First-principles data

Calculations on MgAl2Te2S2 (space group R-3m) with HSE06+D3 yield a formation energy of -1.0 eV per atom.

With B3LYP, we obtain for Si28C3N (space group I-43m) a formation energy of 0.2 eV per atom.